At the PBEsol level, TaTiCo6 (Cmmm) shows a V/N of 11.5 Å³ per atom.
At the MS2 level, HfTiMn4 (No. 216) (remark: doubtful) shows a DOS within ~0.4 eV of EF of 0.662 states/eV per atom, a spin polarization around the Fermi energy of -3.95 % and a maximum local spin moment of 1.057 Bohr magnetons.
At the LDA level, a Cd-on-Zn substitution (site 2 of 2) in ZnSbN (No. 8) (1 in 10) (remark: doubtful: the average over energy may be far from the value at the Fermi level itself, and can even change the other way) shows a DOS within ~0.4 eV of EF of 0.197 states/eV per atom.
At the SG4 level, a neutral Sb-on-As antisite in In4AsSb3 (I-42m) (32-atom cell, from the pure elements) shows an energy of formation of 0.27 eV.